| Crystal | Symmetry | Case | Functional | Remark | Result |
|---|---|---|---|---|---|
| AlB2-type scandium diboride | - | relaxed using the r2SCAN functional | HSE06 + Boltzmann transport with a constant relaxation time | the same calculation in r2SCAN missed its lab check on Hall coefficients for a constant mean free path; a component's sign depends on the scattering that is assumed | ordinary R_H at 295 K (H ∥ a, low-field limit, negative if electron-like) 0.880 ×10⁻¹⁰ m³/C; 295 K low-field ordinary Hall coefficient (B along c, electrons negative, holes positive) -0.130 ×10⁻¹⁰ m³/C; low-field ordinary Hall constant at 295 K, averaged over field directions (positive if hole-like) 0.543 ×10⁻¹⁰ m³/C |
| Pb1 Pt1 | P6_3/mmc | relaxed using the r2SCAN functional | LAK + Boltzmann transport with a constant relaxation time | the same calculation in r2SCAN missed its lab check on Hall coefficients for a constant mean free path; the mean Hall coefficient's sign depends on the scattering that is assumed | ordinary R_H at 295 K (H ∥ a, low-field limit, negative if electron-like) 0.010 ×10⁻¹⁰ m³/C; 295 K low-field ordinary Hall coefficient (B along c, electrons negative, holes positive) -0.083 ×10⁻¹⁰ m³/C; low-field ordinary Hall constant at 295 K, averaged over field directions (positive if hole-like) -0.021 ×10⁻¹⁰ m³/C |
| Nb2 Te3 | C2/m | r²SCAN geometry, b < c < a setting | LAK + Boltzmann transport with a constant mean free path | the same calculation in r2SCAN missed its lab check; without dispersion, so weakly bound layers or chains may lie too far apart; the mean Hall coefficient's sign depends on the scattering that is assumed; so anisotropic that a polycrystal's value can lie far from the mean | low-field ordinary Hall constant at 295 K, averaged over field directions (positive if hole-like) 2.76 ×10⁻¹⁰ m³/C |
| Hf2Ni | I4/mcm | r2SCAN structure | PBEsol + Boltzmann transport with a constant mean free path | the same calculation in r2SCAN missed its lab check; a component's sign depends on the scattering that is assumed | ordinary R_H at 295 K (H ∥ a, low-field limit, negative if electron-like) 3.08 ×10⁻¹⁰ m³/C; 295 K low-field ordinary Hall coefficient (B along c, electrons negative, holes positive) 6.08 ×10⁻¹⁰ m³/C; low-field ordinary Hall constant at 295 K, averaged over field directions (positive if hole-like) 4.08 ×10⁻¹⁰ m³/C |
| Nb1 Rh1 | P2/m | r2SCAN cell and atomic positions, with c > a > b | r²SCAN + Boltzmann transport with a constant mean free path | this method missed its lab check; the lattice has imaginary phonons at 295 K in one or more functionals | low-field ordinary Hall constant at 295 K, averaged over field directions (positive if hole-like) 0.567 ×10⁻¹⁰ m³/C |
| B6 C3 Nb7 | Cmmm | r2SCAN cell and atomic positions, with b > c > a | PBEsol + Boltzmann transport with a constant relaxation time | the same calculation in r2SCAN missed its lab check on Hall coefficients for a constant mean free path; so anisotropic that a polycrystal's value can lie far from the mean | ordinary R_H at 295 K (H ∥ a, low-field limit, negative if electron-like) -9.22 ×10⁻¹⁰ m³/C; ordinary R_H (B ∥ b, B → 0, 295 K) -8.24 ×10⁻¹⁰ m³/C; 295 K low-field ordinary Hall coefficient (B along c, electrons negative, holes positive) -5.70 ×10⁻¹⁰ m³/C; low-field ordinary Hall constant at 295 K, averaged over field directions (positive if hole-like) -7.72 ×10⁻¹⁰ m³/C |
| Pt2Te3 | R-3m | r2SCAN structure | LAK + Boltzmann transport with a constant mean free path | the same calculation in r2SCAN missed its lab check; without dispersion, so weakly bound layers or chains may lie too far apart; so anisotropic that a polycrystal's value can lie far from the mean | ordinary R_H at 295 K (H ∥ a, low-field limit, negative if electron-like) 7.59 ×10⁻¹⁰ m³/C; 295 K low-field ordinary Hall coefficient (B along c, electrons negative, holes positive) 7.65 ×10⁻¹⁰ m³/C; low-field ordinary Hall constant at 295 K, averaged over field directions (positive if hole-like) 7.61 ×10⁻¹⁰ m³/C |
| Ge3 La2 Li2 | Cmcm | r2SCAN cell and atomic positions, with b > c > a | r²SCAN + Boltzmann transport with a constant relaxation time | this method missed its lab check on Hall coefficients for a constant mean free path; a component's sign depends on the scattering that is assumed; so anisotropic that a polycrystal's value can lie far from the mean | ordinary R_H at 295 K (H ∥ a, low-field limit, negative if electron-like) 0.970 ×10⁻¹⁰ m³/C; ordinary R_H (B ∥ b, B → 0, 295 K) 26.2 ×10⁻¹⁰ m³/C; 295 K low-field ordinary Hall coefficient (B along c, electrons negative, holes positive) 61.9 ×10⁻¹⁰ m³/C; low-field ordinary Hall constant at 295 K, averaged over field directions (positive if hole-like) 29.7 ×10⁻¹⁰ m³/C |
| In9 K1 Ni2 | P6/mmm | relaxed using the r2SCAN functional | HSE06 + Boltzmann transport with a constant mean free path | the same calculation in r2SCAN missed its lab check; a component's sign depends on the scattering that is assumed | ordinary R_H at 295 K (H ∥ a, low-field limit, negative if electron-like) 0.829 ×10⁻¹⁰ m³/C; 295 K low-field ordinary Hall coefficient (B along c, electrons negative, holes positive) -1.91 ×10⁻¹⁰ m³/C; low-field ordinary Hall constant at 295 K, averaged over field directions (positive if hole-like) -0.083 ×10⁻¹⁰ m³/C |
| LuCoGe2 | Cmcm | r2SCAN structure, axes a < c < b | r²SCAN + SOC + Boltzmann transport with a constant mean free path | the same calculation in r2SCAN missed its lab check; so anisotropic that a polycrystal's value can lie far from the mean | ordinary R_H at 295 K (H ∥ a, low-field limit, negative if electron-like) 2.71 ×10⁻¹⁰ m³/C; ordinary R_H (B ∥ b, B → 0, 295 K) 0.339 ×10⁻¹⁰ m³/C; 295 K low-field ordinary Hall coefficient (B along c, electrons negative, holes positive) 2.04 ×10⁻¹⁰ m³/C; low-field ordinary Hall constant at 295 K, averaged over field directions (positive if hole-like) 1.69 ×10⁻¹⁰ m³/C |
| Cu1 Lu1 Sn1 | P6_3/mmc | relaxed using the r2SCAN functional | PBEsol + Boltzmann transport with a constant relaxation time | the same calculation in r2SCAN missed its lab check on Hall coefficients for a constant mean free path; the mean Hall coefficient's sign depends on the scattering that is assumed | ordinary R_H at 295 K (H ∥ a, low-field limit, negative if electron-like) 0.488 ×10⁻¹⁰ m³/C; 295 K low-field ordinary Hall coefficient (B along c, electrons negative, holes positive) 2.43 ×10⁻¹⁰ m³/C; low-field ordinary Hall constant at 295 K, averaged over field directions (positive if hole-like) 1.13 ×10⁻¹⁰ m³/C |
| ReCoB | Pnma | r2SCAN structure, axes b < a < c | LAK + Boltzmann transport with a constant mean free path | the same calculation in r2SCAN missed its lab check; a component's sign depends on the scattering that is assumed; so anisotropic that a polycrystal's value can lie far from the mean | ordinary R_H at 295 K (H ∥ a, low-field limit, negative if electron-like) -1.40 ×10⁻¹⁰ m³/C; ordinary R_H (B ∥ b, B → 0, 295 K) -4.99 ×10⁻¹⁰ m³/C; 295 K low-field ordinary Hall coefficient (B along c, electrons negative, holes positive) 1.26 ×10⁻¹⁰ m³/C; low-field ordinary Hall constant at 295 K, averaged over field directions (positive if hole-like) -1.71 ×10⁻¹⁰ m³/C |
| D019 ZrNi3 | - | - | r²SCAN + Boltzmann transport with electron-phonon scattering | this method missed its lab check on Hall coefficients for a constant mean free path; so anisotropic that a polycrystal's value can lie far from the mean | ordinary R_H at 295 K (H ∥ a, low-field limit, negative if electron-like) 37.2 ×10⁻¹⁰ m³/C; 295 K low-field ordinary Hall coefficient (B along c, electrons negative, holes positive) 79.3 ×10⁻¹⁰ m³/C; low-field ordinary Hall constant at 295 K, averaged over field directions (positive if hole-like) 51.2 ×10⁻¹⁰ m³/C; lattice-scattering-limited Hall mobility at 295 K based on averages over directions 250 cm² V⁻¹ s⁻¹ |
| Ga3 La1 Pd2 | P6/mmm | relaxed using the r2SCAN functional | r²SCAN + SOC + Boltzmann transport with a constant mean free path | the same calculation in r2SCAN missed its lab check | ordinary R_H at 295 K (H ∥ a, low-field limit, negative if electron-like) 1.29 ×10⁻¹⁰ m³/C; 295 K low-field ordinary Hall coefficient (B along c, electrons negative, holes positive) 1.17 ×10⁻¹⁰ m³/C; low-field ordinary Hall constant at 295 K, averaged over field directions (positive if hole-like) 1.25 ×10⁻¹⁰ m³/C |
| L12 LuPt3 | Pm-3m | relaxed using the r2SCAN functional | HSE06 + Boltzmann transport with a constant relaxation time | the same calculation in r2SCAN missed its lab check on Hall coefficients for a constant mean free path | ordinary Hall coefficient for ω_cτ ≪ 1 at 295 K (R_H < 0 for electrons) 2.48 ×10⁻¹⁰ m³/C |
| filled skutterudite LaOs4P12 | Im-3 | relaxed using the r2SCAN functional | LAK + Boltzmann transport with a constant mean free path | the same calculation in r2SCAN missed its lab check | ordinary Hall coefficient for ω_cτ ≪ 1 at 295 K (R_H < 0 for electrons) 9.46 ×10⁻¹⁰ m³/C |
| Cd1 Pt2 Sr2 | Immm | r2SCAN-optimized geometry with lattice parameters a < b < c | r²SCAN + Boltzmann transport with a constant relaxation time | this method missed its lab check on Hall coefficients for a constant mean free path; a component's sign depends on the scattering that is assumed | ordinary R_H at 295 K (H ∥ a, low-field limit, negative if electron-like) 0.207 ×10⁻¹⁰ m³/C; ordinary R_H (B ∥ b, B → 0, 295 K) -1.34 ×10⁻¹⁰ m³/C; 295 K low-field ordinary Hall coefficient (B along c, electrons negative, holes positive) 0.452 ×10⁻¹⁰ m³/C; low-field ordinary Hall constant at 295 K, averaged over field directions (positive if hole-like) -0.226 ×10⁻¹⁰ m³/C |
| Ga5 Rh3 | P-1 | r2SCAN-optimized geometry with lattice parameters a < b < c | r²SCAN + SOC + Boltzmann transport with a constant relaxation time | the same calculation in r2SCAN missed its lab check on Hall coefficients for a constant mean free path; a component's sign depends on the scattering that is assumed | low-field ordinary Hall constant at 295 K, averaged over field directions (positive if hole-like) 25.4 ×10⁻¹⁰ m³/C |
| Ca3 N1 Tl1 | Pm-3m | relaxed using the r2SCAN functional | r²SCAN + Boltzmann transport with a constant relaxation time | this method missed its lab check on Hall coefficients for a constant mean free path; the mean Hall coefficient's sign depends on the scattering that is assumed | ordinary Hall coefficient for ω_cτ ≪ 1 at 295 K (R_H < 0 for electrons) 2.82 ×10⁻¹⁰ m³/C |
| Al1 Lu1 | Pbcm | crystal structure from r2SCAN, cell edges c, a, b in order of increasing length | HSE06 + Boltzmann transport with a constant relaxation time | the same calculation in r2SCAN missed its lab check on Hall coefficients for a constant mean free path; the mean Hall coefficient's sign depends on the scattering that is assumed | ordinary R_H at 295 K (H ∥ a, low-field limit, negative if electron-like) 3.57 ×10⁻¹⁰ m³/C; ordinary R_H (B ∥ b, B → 0, 295 K) -0.431 ×10⁻¹⁰ m³/C; 295 K low-field ordinary Hall coefficient (B along c, electrons negative, holes positive) 0.559 ×10⁻¹⁰ m³/C; low-field ordinary Hall constant at 295 K, averaged over field directions (positive if hole-like) 1.23 ×10⁻¹⁰ m³/C |
| Ge2 Pt3 | Cmcm | r2SCAN cell and atomic positions, with b > c > a | r²SCAN + SOC + Boltzmann transport with a constant mean free path | the same calculation in r2SCAN missed its lab check; a component's sign depends on the scattering that is assumed | ordinary R_H at 295 K (H ∥ a, low-field limit, negative if electron-like) -0.121 ×10⁻¹⁰ m³/C; ordinary R_H (B ∥ b, B → 0, 295 K) -0.670 ×10⁻¹⁰ m³/C; 295 K low-field ordinary Hall coefficient (B along c, electrons negative, holes positive) -1.31 ×10⁻¹⁰ m³/C; low-field ordinary Hall constant at 295 K, averaged over field directions (positive if hole-like) -0.700 ×10⁻¹⁰ m³/C |
| Pb2Bi2Te5 | P-3m1 | r2SCAN structure | PBEsol + Boltzmann transport with a constant mean free path | the same calculation in r2SCAN missed its lab check; without dispersion, so weakly bound layers or chains may lie too far apart; its Fermi surface is small, so slight doping could change this greatly; it has a gap, or nearly one, in some functional, so may be no metal; so anisotropic that a polycrystal's value can lie far from the mean | ordinary R_H at 295 K (H ∥ a, low-field limit, negative if electron-like) -36.2 ×10⁻¹⁰ m³/C; 295 K low-field ordinary Hall coefficient (B along c, electrons negative, holes positive) 236 ×10⁻¹⁰ m³/C; low-field ordinary Hall constant at 295 K, averaged over field directions (positive if hole-like) 54.5 ×10⁻¹⁰ m³/C |
| Bi8 I1 Ni8 S1 | P4 | relaxed using the r2SCAN functional | PBEsol + Boltzmann transport with a constant mean free path | the same calculation in r2SCAN missed its lab check; a component's sign depends on the scattering that is assumed; so anisotropic that a polycrystal's value can lie far from the mean | ordinary R_H at 295 K (H ∥ a, low-field limit, negative if electron-like) -0.213 ×10⁻¹⁰ m³/C; 295 K low-field ordinary Hall coefficient (B along c, electrons negative, holes positive) -9.99 ×10⁻¹⁰ m³/C; low-field ordinary Hall constant at 295 K, averaged over field directions (positive if hole-like) -3.47 ×10⁻¹⁰ m³/C |
| Ag1 Al1 Li2 | F-43m | relaxed using the r2SCAN functional | r²SCAN + SOC + Boltzmann transport with a constant mean free path | the same calculation in r2SCAN missed its lab check | ordinary Hall coefficient for ω_cτ ≪ 1 at 295 K (R_H < 0 for electrons) 0.613 ×10⁻¹⁰ m³/C |